Calculated properties

Q: What does BEEF-vdW on rescaled rev-vdW-DF2 geometries give for a single substitutional P impurity in the surface plane of W(100) (remark: the same calculation in rev-vdW-DF2 missed its lab check on pure metals; metastable, as the impurity lies lower away from the site)?
A: The E<sub>form</sub>(P_W) with respect to PH<sub>3</sub>(g) − 3/2 H<sub>2</sub>(g) and solid W is -2.08 eV and the segregation energy E<sub>seg</sub> with respect to the same type of site at a depth of 4.6 Å (negative if this site is favoured) is -3.77 eV.

Task: estimate the LAK on r2SCAN geometries result for an In atom (bonded to 5 O; 2.18 Å from the defect) at an O vacancy (charge +2; the missing O was bonded to 4 In; nearest metals In at 2.0 Å, In at 2.2 Å, In at 2.5 Å, Ga at 3.2 Å and In at 3.5 Å) in amorphous In-Ga oxide (In:Ga = 1:2) (remark: such values missed their lab check, which had only other elements; a learned potential made the glass; includes a lasting rearrangement of the glass).
Answer: quadrupole coupling constant C_Q of ¹¹⁵In -301 MHz

Task: estimate the a mean-field microkinetic model on RPBE//rev-vdW-DF2 (worse than guessing on published processes) result for Mo thermal ALD on Mo(111) with MoOCl<sub>4</sub> as the precursor and H<sub>2</sub>O as the co-reactant (doses: 10 Pa for 2 s then 100 Pa for 10 s, with 5 s purges) (remark: this model missed its lab check; saturation is unsure, as dense layers rebuild the surface; etching; that may be false, as this functional puts deposition too far uphill; etching may be this functional's error).
Answer: net growth per cycle (GPC) of Mo at 400 °C -2900 atoms/nm²

Task: estimate the r2SCAN+rVV10 result for SiMe3(NHSiMe3) adsorbed on α-cristobalite SiO2(101) with 4.9 single silanols per nm² (coverage 0.61 per nm², intact).
Answer: distortion energy of the surface on adsorption 0.16 eV, adsorbate contribution to the deformation energy 0.09 eV, ΔE<sub>int</sub> of the deformed adsorbate and slab -1.15 eV and non-local dispersion part of the adsorption energy -0.46 eV

Q: What does r2SCAN+rVV10 give for a 4-atom W cluster on TiN(111), with a full layer of O in the places of the next N, and H on one O in three (non-reacted adsorption configuration) (remark: this method missed its lab check; a much lower form may have been missed; rests on an intact structure that is metastable against reacting with the surface; the flat form may be barely stable, or a saddle; an idealized termination)?
A: The energy of the heaped or upright form less the flat-lying form is -3.64 eV.

Task: estimate the HSE06 on r2SCAN geometries result for an O atom (bonded to 2 In and 1 Ga; 2.74 Å from the defect) at interstitial H (charge -1; as H on metal; nearest metals In at 1.8 Å, Ga at 2.2 Å, Ga at 2.7 Å, Zn at 3.1 Å and In at 3.1 Å) in amorphous In-Ga-Zn-O (In:Ga:Zn = 1:2:1) (remark: such values missed their lab check; a learned potential made the glass; usually not the lowest form at this charge; the sign means little, as η is near 1).
Answer: C_Q (e²qQ/h) of ¹⁷O -4.73 MHz

Q: What does HSE06 (partly with r2SCAN force constants) + T-matrix and Boltzmann transport give for substitutional N on the O site (N<sub>O</sub>) in ZnInGaO<sub>4</sub> (#160) (direction-averaged, 1×10²⁰ cm⁻³ neutral defects on Ga3Zn1-coordinated oxygen sites of the ordered structure, 1 unpaired spin each) (remark: the same calculation in r2SCAN missed its lab check; leaves out scattering by the defect's spin or reorientation; the real, disordered material conducts heat much less well)?
A: The lattice thermal conductivity κ<sub>L</sub> at 300 K in the mass-only approximation for defect scattering is 25.4 W m-1 K-1 and the lattice thermal conductivity κ<sub>L</sub> at 300 K including only the force-constant perturbation of the defect is 25.0 W m-1 K-1.

Q: What does PBEsol ΔSCF on r2SCAN+rVV10 geometries give for a surface Cu atom (bonded to 9 Cu, and to N of the adsorbate; level with the adsorbate-free surface's top heavy atom; one of 3 alike) beside reacted NF3 (split into FN (on Cu) and 2 × F (on Cu)) on clean Cu(111) (areal coverage of 1.14 per square nanometer) (remark: its lab check passed, but had no case like this; other products may be lower)?
A: The Fermi-referenced Cu 2p3/2 XPS binding energy calibrated to a single measured peak is 932.73 eV and the binding energy offset of the copper 2p3/2 photoemission peak from the substrate's own peak is -0.08 eV.

Q: What does PBEsol give for the band of the Ge-H stretch of GeH bonded to three Si (one mode per cell) at the reacting site after the step PH3(g) → PH2* + H* (at the two atoms of one dimer (bare Si and bare Ge)) on adsorbate-free Si(001)-(2x1) (cell covering 2.4 square nanometres) (remark: not checked against measurements; the product may have lower forms; rough, from few k-points)?
A: The IR intensity per cell summed over both in-plane directions is 48 km/mol.

Q: What does r2SCAN on r2SCAN+rVV10 geometries give for intact adsorbed BuNH2 on amorphous HfO<sub>2</sub> with 6.7 OH groups/nm² (areal coverage of 0.84 per square nanometer) (remark: one small patch, and a learned potential made the glass)?
A: The vacuum level (VL) shift due to the adsorbate, referenced to the adsorbate-free surface is -0.36 eV.

Task: estimate the r2SCAN result for a Ga atom (bonded to 4 O; 2.96 Å from the defect) at an O vacancy (charge +2; the missing O was bonded to 2 Ga and 2 Zn; nearest metals Ga at 2.1 Å, Zn at 2.4 Å, Zn at 2.8 Å, Ga at 3.0 Å and Zn at 3.4 Å) in amorphous Ga-Zn oxide (Ga:Zn = 1:2) (remark: such values missed their lab check; a learned potential made the glass; includes a lasting rearrangement of the glass; the sign means little, as η is near 1).
Answer: ⁷¹Ga QCC (C_Q) -31.8 MHz and asymmetry parameter η of the electric field gradient tensor 1

Task: estimate the PBEsol on r2SCAN geometries result for an interstitial Ru impurity in a-Si:H with hydrogen concentration of 10 at.% (ε<sub>F</sub> = E<sub>g</sub>/2, referenced to the VBM) (remark: not checked against measurements; a learned potential made the glass).
Answer: equilibrium charge state 0.00 e